| formula | case | method | remark | energy of molecular adsorption, with negative values meaning bound [eV] |
|---|---|---|---|---|
| amorphous Al2O3 film surface with an areal OH density of 7.2/nm² | MoO2Br2 adsorbed, supercell area of 1.11 nm² | HSE06-D3(BJ)//r²SCAN+rVV10 | not checked against measurements; includes a surface proton's move; one patch of a glass that a learned potential made; the slab has a lower form | -1.93 |
| amorphous HfO2 film surface with an areal OH density of 6.7/nm² | MoCl5 adsorbed on a full inhibitor layer of butylphosphonic acid (bound by BuPO3H2 + OH* → PC4H10O3* + H2O; 3.3 per nm²), supercell area of 1.19 nm² | rev-vdW-DF2//r²SCAN+rVV10 | not checked against measurements; one patch of a glass that a learned potential made; the adsorbed precursor has a lower state, perhaps behind a barrier | -0.52 |